1. (010) CrThS$_3$ surface (space group Pnma), outermost layer a half-occupied layer of Cr, subsurface S: r2SCAN magnetization integrated within the sphere around each topmost Cr atom 3.27 μ_B
2. (100) ordered Ge$_{0.3125}$Si$_{0.6875}$ surface (space group Cm), outermost layer GeSi$_3$, subsurface GeSi$_3$, GeSi$_3$, GeSi$_3$ and GeSi$_3$, from the bulk band edges: HSE06 IP 5.10 eV
3. Ag$_2$CdSiTe$_2$Se$_2$ (space group C2), indium substituting for cadmium, growth conditions most conducive to defect formation: r2SCAN+rVV10 with HSE06 band edges (remark: further charges may be stable) formation energy for E$_F$ in the middle of the band gap 0.36 eV
4. (0001) ZrFe$_6$P$_4$ surface (space group P$\bar{6}$m2), outermost layer ZrFe$_3$P, subsurface Fe$_3$P$_3$: r2SCAN E$_{vac}$ − E$_F$ 4.28 eV
5. PdHfF6 (space group Fm-3m), (100) surface, ending in F over PdHfF4: r2SCAN height of occupied surface states above the valence-band maximum (VBM) 0.10 eV, unoccupied surface-state position below the conduction band edge 0.97 eV, direction-averaged surface stress (tensile positive) 0.5 N/m
6. (001) Li$_2$CuO$_2$ surface (space group C2/m), outermost layer Li, subsurface O: r2SCAN E$_{surf}$ 0.64 J m-2
7. zinc-blende HgS, chromium substituting for mercury, growth conditions most conducive to defect formation: r2SCAN+rVV10 with HSE06 band edges (remark: further charges may be stable) formation energy in the +4 charge state with the Fermi level at the valence band maximum 1.11 eV, formation energy in the +3 charge state with the Fermi level at the valence band maximum 0.69 eV, formation energy in the +2 charge state with the Fermi level at the valence band maximum 0.44 eV, formation energy in the +1 charge state with the Fermi level at the valence band maximum 0.69 eV
8. Ga3AlP4 (space group P-43m), Si on Al's site, in the growth that favours it most: r2SCAN with HSE06 band edges formation energy for E$_F$ in the middle of the band gap 0.12 eV
9. ordered Mg$_{0.5}$Zn$_{0.5}$Te$_{0.5}$Se$_{0.5}$ (space group R3m), vacant magnesium site: r2SCAN+rVV10 with HSE06 band edges (remark: further charges may be stable) number of unpaired electrons in the -1 charge state 1, number of unpaired electrons in the -2 charge state 0.00
10. (01$\bar{1}$2) GdNi$_3$ surface (space group R$\bar{3}$m), outermost layer 3 Ni, subsurface Gd: r2SCAN E$_{surf}$ 1.77 J m-2
11. (001) SrFe$_2$P$_2$ surface (space group I4/mmm), outermost layer a half-occupied layer of Sr, subsurface P: r2SCAN perpendicular relaxation of the outermost strontium atoms away from the slab's central plane -0.40 Å
12. AgCoO$_2$ (space group P6$_3$/mmc), carbon substituting for oxygen, Wyckoff position 4f (1/3, 2/3, 0.16): r2SCAN with HSE06 band edges (remark: further charges may be stable) number of unpaired electrons in the 0 charge state 2, number of unpaired electrons in the -1 charge state 1, number of unpaired electrons in the -2 charge state 0.00